First-principles data

Within r2SCAN meta-GGA, ScSi/Si(110), with segregated Ir is found to have an interfacial energy σ of 0.39 J/m2. AuGa2/InAlAs2(001) was studied in r2SCAN meta-GGA, where its interfacial energy σ equals 0.53 J/m2.